1. trigonal RbCdInBr6 (P312, no. 149): DFT-HSE06 computed E_gap 3.89 eV
2. monoclinic HfSn2S4Se2 (C2/m, no. 12), ultrathin sheet, 1L nanosheet: HSE12s computed E_gap 1.31 eV
3. rhombohedral Au8AgZn6 (R-3, no. 148): r2SCAN+SOC computed E_gap 0.00 eV
4. La5FeAg2, (010) film, about 12 Å thick (on the ordered crystal's own axes): HSE12s computed E_gap 0.00 eV
5. ScVB4, thin (11-20)-oriented layer, t ≈ 8 Å, outermost Sc atoms replaced with Lu: DFT-HSE06 computed E_gap 0.00 eV
6. tetragonal TaMo(110) slab (I4/mmm, no. 139), 4.8 Å thick film: DFT-HSE06 computed E_gap 0.00 eV
7. trigonal ScAu2Zn2Ga (P-3m1, no. 164): DFT-r2SCAN computed E_gap 0.00 eV
8. Ba4PBiO (I4mm): DFT-HSE06 computed E_gap 1.15 eV
9. tetragonal CdSn4Te5(110) slab (I4, no. 79), 13.9 Å thick film: DFT-HSE06 (remark: doubtful) computed E_gap 0.34 eV
10. monoclinic Ag3CdHg2P3S12 (C2, no. 5): HSE12 computed E_gap 2.98 eV
11. trigonal TiWP2(11-20) slab (P-3m1, no. 164), 11.2 Å thick film: DFT-HSE06 computed E_gap 0.00 eV
12. orthorhombic KInS(001) slab (Cmcm, no. 63), 15.0 Å thick film: r2SCAN+rVV10 computed E_gap 0.82 eV
13. cubic MnCu2Ga(110) slab (Fm-3m, no. 225), 6.2 Å thick film: DFT-PBEsol computed E_gap 0.00 eV
14. tetragonal ScAlGe(100) slab (P4/nmm, no. 129), 7.7 Å thick film: DFT-r2SCAN computed E_gap 0.00 eV
15. trigonal BiF3 (bismuth(III) fluoride) (P-3c1, no. 165), (0001) surface, 10.7 Å thick film: DFT-HSE06 computed E_gap 6.16 eV
16. monoclinic SnZnS2 (Cm, no. 8), ultrathin sheet, 3-layer stack: rev-vdW-DF2 computed E_gap 1.53 eV
17. orthorhombic CeSI (cerium iodosulfide) (Pbca, no. 61), (001) surface, 11.1 Å thick film: DFT-PBEsol computed E_gap 0.00 eV
18. cubic Ta2VFe (Fm-3m, no. 225): DFT-HSE06 computed E_gap 0.00 eV
19. CdHg2S2Se (Cmc21), (010) surface, 3.6 Å film: N12-SX computed E_gap 2.03 eV
20. Ni3GeSi, thin (11-20)-oriented layer, ca. 8 Å thick, in the ordered crystal's own setting, outermost Ge sites occupied by Pd: DFT-PBEsol computed E_gap 0.00 eV
21. ZnSiAsP (I212121): mBEEF computed E_gap 1.66 eV
22. tetragonal Nb8Co(100) slab (I4/mmm, no. 139), 4.8 Å thick film: DFT-HSE06 computed E_gap 0.00 eV
23. Sr2PdCuAs4 (Amm2), (010) surface, 11.0 Å film: DFT-r2SCAN computed E_gap 0.00 eV
24. monoclinic AlGaGe2Se2 (P2/m, no. 10): TASK computed E_gap 1.42 eV
25. monoclinic Ca5MgS6(010) slab (C2/m, no. 12), 11.8 Å thick film: HSE12s computed E_gap 3.35 eV
26. orthorhombic V3B4(010) slab (Immm, no. 71), 4.5 Å thick film: HISS computed E_gap 0.00 eV
27. BaGaAlTe4, (100) film, about 8 Å thick (on the ordered crystal's own axes): DFT-HSE06 computed E_gap 2.35 eV
28. trigonal AlSnO3(11-20) slab (P-31m, no. 162), 5.0 Å thick film: DFT-HSE06 computed E_gap 3.94 eV
29. rhombohedral MgHg2ZnTe4 (R3m, no. 160): DFT-HSE06 computed E_gap 0.73 eV
30. orthorhombic ordered Hg0.4Zn0.6S(100) slab (Imm2, no. 44), 3.9 Å thick film: DFT-HSE06 computed E_gap 3.01 eV
31. monoclinic Sr4Cd2Bi3Sb (Cm, no. 8): DFT-HSE06 computed E_gap 0.61 eV
32. orthorhombic Hf2PtSi3 (Fmmm, no. 69): DFT-HSE06 computed E_gap 0.00 eV